formula, space group, functional, remark, B/G ratio, longitudinal speed of sound [km/s], S-wave velocity VS [km/s], mean sound speed [km/s], Debye temperature θD [K], minimal lattice thermal conductivity (k_min) [W/m-K]
La2Ga3Al, Fmmm, r2SCAN, "metallic, and in good metals electrons carry most of the heat", 1.27, 4.99, 3.09, 3.41, 350, 0.74
Na₄Zr₂Si₃O₁₂, R-3c, r2SCAN, -, 1.65, 7.39, 4.28, 4.75, 603, 1.6
YCuSe2, P2/m, r2SCAN, -, 1.99, 4.22, 2.31, 2.58, 270, 0.61
Sr₂Ti₇O₁₆, R-3, r2SCAN, -, 2.26, 8.34, 4.40, 4.92, 665, 2.0